[ωB97M-V//ωB97X-D3(BJ)] gas-phase ion-pair formation e⁻ + Ir(acac)(C2H4) → Ir(C2H4)⁺ + acac⁻ + e⁻, acac: acetylacetonato (remark: not checked against measurements): thermochemical threshold energy at 0 K = 8.40 eV